Computed values

When the Ti-Pd-Au compound Ti6Pd5Au (space group Cmmm, no. 65) is calculated with r2SCAN, the volume per atom is 16 A^3/atom.

We ran r2SCAN on Ca2NiH6 (calcium nickel hydride) (space group Fm-3m, no. 225) and found that its volume per atom is 10 A^3/atom.